DFT-PBEsol run on LaZrSi(100) surface in P4/nmm, 4.3 Å thin film finished: vacuum work function = 2.84 eV
DFT-PBEsol run on In3GaN4 in P3m1, O substituting for N (site 2 of 4), 1 in 16 (remark: doubtful: it includes the strain energy of another functional's geometry) finished: substitution energy = -2.24 eV
PBEsol+DMFT run on VCo2Ga in Fm-3m, point defect Ir_Co, 25% Ir substitution finished: largest long-lived d-shell local moment in the paramagnetic state = 0.965 μB, largest instantaneous d-shell magnetic moment = 1.836 μB
PET-OMat-S (machine-learned potential) run on K2PbSSe in P2_1/m finished: formation energy per atom = -0.90 eV/atom